Calculated properties

1. C2H4* → CH2CH* + H* on Rh(111) already carrying 4.0 × 10¹⁴ CH/cm², surface cell area 1.01 nm²: r2SCAN+rVV10//rev-vdW-DF2 (remark: the same calculation in rev-vdW-DF2 missed its lab check on clean surfaces' barriers; the slab's lower magnetic state isn't used) reaction barrier measured from the adsorbed reactant 0.33 eV, E_TS − E(separately adsorbed products) 0.47 eV, transition-state energy relative to that on the clean surface, both referenced to the gas phase 0.10 eV
2. MoF6(ads) → MoF5(ads) + F(ads) on tetragonal MoSi2(112) (Si termination, F precoverage 9.7 nm⁻²), surface cell area 1.24 nm²: optB88-vdW//rev-vdW-DF2 (remark: the same calculation in rev-vdW-DF2 missed its lab check on clean surfaces' barriers; the surface itself rearranges; the layer rearranges into a higher form than its reference, and a lower one may exist; an adsorbed state may be short-lived; the barrier may be too high, as the path starts above the reactants' lowest state; may include a further rebuilding of the surface) reaction barrier measured from the adsorbed reactant 0.30 eV
3. the reaction SiCl2CH3* → CH3* + SiCl2* on Mo(110): RPBE//rev-vdW-DF2 (remark: the barrier may be far too high, as the path may not begin at the reactant's lowest pose; further bonds break past the saddle) reaction barrier measured from the adsorbed reactant 2.75 eV
4. reaction RuO(Cp)* → RuO* + (Cp)* on Ru(0001): optB88-vdW//rev-vdW-DF2 (remark: the same calculation in rev-vdW-DF2 missed its lab check; only an estimate, as no saddle converged) reaction barrier measured from the adsorbed reactant 0.82 eV
5. ligand-loss step (cyclo[C(CH2)CHCHCHCH])Ir(COD)(ad) → cyclo[C(CH2)CHCHCHCH](ad) + Ir(COD)(ad) on the (111) facet of Ir, cod: 1,5-cyclooctadiene: r2SCAN+rVV10//rev-vdW-DF2 (remark: the same calculation in rev-vdW-DF2 missed its lab check) reaction barrier measured from the adsorbed reactant 0.50 eV
6. reaction (Cp)* → CHCHCHCHCH* on Al/Rh-terminated RhAl(110): optB88-vdW//rev-vdW-DF2 (remark: the same calculation in rev-vdW-DF2 missed its lab check) reaction barrier measured from the adsorbed reactant 1.70 eV
7. dissociation of adsorbed cyclo[CH2CH2CHCHCH] into adsorbed cyclopentadiene and H on the Al-terminated (110) surface of Al3Ta: optB88-vdW//rev-vdW-DF2 (remark: the same calculation in rev-vdW-DF2 missed its lab check) reaction barrier measured from the adsorbed reactant 1.32 eV
8. transformation of surface-bound Ta(NH2)I4 into surface-bound Ta(HI)(NH)I3 on the nitrogen-terminated (10-11) face of epsilon-TaN: rev-vdW-DF2 (remark: this method missed its lab check; the barrier may be far too high, as the path may not begin at the reactant's lowest pose; only an estimate, as no saddle converged; a reactant or product has no intact minimum) reaction barrier measured from the adsorbed reactant 3.15 eV